When a double perovskite Ba2MgUO6(111) slab (top layer a half-occupied layer of Mg, then BaO3) is calculated with r2SCAN, the filled surface states above valence top is 0.25 eV and the tensile surface stress averaged over directions is -1.3 N/m.